{"compound": "rhombohedral Al7P4As3", "space_group": "No. 146", "method": "PBEsol", "average electron effective mass [m_e]": 0.31}
{"compound": "HfNb2CN2", "space_group": "I4mm", "system": "(100) surface, 9.4 Å film", "method": "HSE06", "calculated band-gap energy [eV]": 0.0}